Calculated properties

At the r²SCAN+rVV10 level, H in an interstitial position in B₂AsP (#29) (remark: may include the filling of a band) shows a binding energy of one added H atom of -2.38 eV. At the r²SCAN level, H in an interstitial position in PtInSn (#216) shows a binding energy of one added H atom of -0.80 eV, a volume that one added H atom takes up of 4.5 Å³ and a change of the cell's net moment with one H atom added of 0.00 μB. According to r²SCAN, H in an interstitial position in La₂PdGa (#11) has a binding energy of one added H atom of 0.79 eV, a volume that one added H atom takes up of 1.6 Å³ and a change of the cell's net moment with one H atom added of 0.00 μB. At the r²SCAN level, interstitial H in LaRh2P2 (P4/nmm) (remark: in a cell of 20 atoms) shows a binding energy of one added H atom of -0.62 eV and a volume that one added H atom takes up of 3.1 Å³. At the r²SCAN level, H in an interstitial position in NbNiB (#63) shows a binding energy of one added H atom of 0.23 eV, a volume that one added H atom takes up of 1.6 Å³ and a change of the cell's net moment with one H atom added of 0.00 μB. At the r²SCAN level, interstitial H in NbGe2 (P6222) (remark: in a cell of 9 atoms) shows a binding energy of one added H atom of -0.84 eV and a volume that one added H atom takes up of 3.5 Å³. According to r²SCAN, H in an interstitial position in Sc₆Ta₂C₇ (#12) has a binding energy of one added H atom of 1.44 eV, a volume that one added H atom takes up of -1.3 Å³ and a change of the cell's net moment with one H atom added of -0.94 μB. At the r²SCAN level, H in an interstitial position in Mg₃V₇C₈ (#87) shows a binding energy of one added H atom of 0.98 eV, a volume that one added H atom takes up of -2.4 Å³ and a change of the cell's net moment with one H atom added of 0.00 μB. According to r²SCAN, interstitial H in Os2B3 (P63/mmc) has a binding energy of one added H atom of -1.90 eV. According to r²SCAN, interstitial H in Sm3Er2Pt2Pb (I-42m) (remark: 4f moments left out) has a binding energy of one added H atom of 1.17 eV, a volume that one added H atom takes up of -0.8 Å³ and a change of the cell's net moment with one H atom added of 0.00 μB. At the r²SCAN level, H in an interstitial position in W₃CrNi₄B₄ (#31) shows a binding energy of one added H atom of -0.93 eV, a volume that one added H atom takes up of 2.6 Å³ and a change of the cell's net moment with one H atom added of 0.15 μB. According to r²SCAN, interstitial H in Sc6V24C25 (C2/m) has a binding energy of one added H atom of 1.32 eV, a volume that one added H atom takes up of 0.5 Å³ and a change of the cell's net moment with one H atom added of 0.00 μB.